a layer of adsorbed NH3 on the Al/Cu-terminated (001) facet of η2-CuAl (lattice axes ordered b < c < a) (surface cell area 1.23 nm²) was studied in harmonic free energies on rev-vdW-DF2 (remark: not checked against measurements; rough, and ignores reactions), where its equilibrium coverage (200 °C, under 10 Pa of NH3) equals 0.0 per nm², its equilibrium coverage (300 °C, under 10 Pa of NH3) equals 0.0 per nm² and its equilibrium coverage (400 °C, under 10 Pa of NH3) equals 0.0 per nm².